Calculated properties

| crystal | space group | system | method | DOS within ~0.4 eV of E_F [states/eV per atom] |
|---|---|---|---|---|
| tetragonal MnMoV2 | No. 123 | - | MS2 | 0.585 |
| orthorhombic Au7In2Sb2Zn | No. 69 | Pt incorporated on the Au sublattice (Pt_{Au}) (6-fold site), 1/14 substitution | vdW-DF2 | 0.367 |